Calculated properties

An ordered monolayer of C6H6O (R-OH → RO* + ½ H2, R = phenyl) on bare (110)-oriented molybdenum surface (coverage 3.58 molecules nm⁻², 1 per surface cell) was studied in rev-vdW-DF2 (remark: a ring has leant over, and binds through its carbons), where its number of adsorbate–surface bonds averaged over the molecules equals 7 per molecule, its mean d(O_mol–Mo_surf) equals 2.26 Å and its mean d(C_mol–Mo_surf) equals 2.50 Å.